Simulation summary

r2SCAN+SOC run on ordered Hf0.5Ti0.5TaSe4 (Cm) (remark: doubtful: it includes the strain energy of another functional's geometry) finished: ΔH_f = -1.15 eV atom⁻¹